Computed values

We ran WC+SOC on tetragonal Hf3ZrC2N2 (space group P4/mmm) and found that its DOS within ~0.2 eV of EF is 0.223 states/eV per atom.

We ran AM05 on Ir3Au (space group R-3m) and found that its DOS within ~0.2 eV of EF is 0.933 states/eV per atom and its mean magnitude of the group velocity on the Fermi surface is 5.143 10⁵ m/s.

We ran GGA-PBEsol on LaCu4Pd (space group F-43m) and found that its DOS within ~0.2 eV of EF is 0.551 states/eV per atom, its G_VRH is 45.23 GPa, its Young's modulus E in the Hill approximation is 121.0 GPa, its C11 is 183.7 GPa, its C12 is 93.67 GPa and its C44 is 45.37 GPa.

When tetragonal ScNbGa (space group P4/nmm) is calculated with r2SCAN+D3(BJ), the DOS within ~0.2 eV of EF is 0.463 states/eV per atom.

We ran HISS+SOC on WMoN (space group P4/nmm) and found that its DOS within ~0.2 eV of EF is 0.330 states/eV per atom.

When cubic AuZn (space group P2_13) is calculated with r2SCAN+SOC (remark: doubtful: the k-mesh, or the interpolation on it, may be too coarse), the DOS within ~0.2 eV of EF is 0.234 states/eV per atom.

When orthorhombic YMgAl (space group Imma) is calculated with optB88-vdW, the DOS within ~0.2 eV of EF is 0.805 states/eV per atom.

We ran TM on cubic Y3AlN (space group Pm-3m) ((111) biaxial strain, ε = -0.8%) and found that its DOS within ~0.2 eV of EF is 0.400 states/eV per atom, its energy relative to the unstrained structure is 1.897 meV per atom and its mean biaxial stress (tension positive) is -1.721 GPa.

When tetragonal Ca4ZnIn (space group P4/mmm) is calculated with optB88-vdW, the DOS within ~0.2 eV of EF is 0.765 states/eV per atom.

We ran GGA-PBEsol on rhombohedral ordered Ge0.25Si0.75 (space group R-3) (uniaxially strained by +0.5% along [0001]) and found that its DOS within ~0.2 eV of EF is 0.129 states/eV per atom, its energy relative to the unstrained structure is 0.205 meV per atom and its σ (uniaxial, tension positive) is 0.741 GPa.

We ran SCAN on Ti2InN (space group R-3m) and found that its DOS within ~0.2 eV of EF is 0.603 states/eV per atom and its mean magnitude of the group velocity on the Fermi surface is 2.637 10⁵ m/s.

We ran r2SCAN+rVV10 on rhombohedral trinickel carbide (space group R-3c) and found that its DOS within ~0.2 eV of EF is 0.623 states/eV per atom.

We ran MS-PBEl on hexagonal TaNiAs (space group P6_3/mmc) and found that its DOS within ~0.2 eV of EF is 0.414 states/eV per atom.

When Ti4CAs2N (space group P-3m1) (on the lattice of Ti4CSb2N) is calculated with HSEsol, the DOS within ~0.2 eV of EF is 0.419 states/eV per atom.

When Ni4N (space group Pm-3m) is calculated with optB86b-vdW+SOC, the DOS within ~0.2 eV of EF is 1.615 states/eV per atom, the max. atomic spin moment ms is 0.619 μ_B and the largest magnitude of the atomic orbital moment μL is 0.094 μ_B.

We ran AM05 on C54-titanium disilicide (uniaxially strained by -1.2% along [100]) and found that its DOS within ~0.2 eV of EF is 0.363 states/eV per atom, its energy relative to the unstrained structure is 2.157 meV per atom and its σ (uniaxial, tension positive) is -4.232 GPa.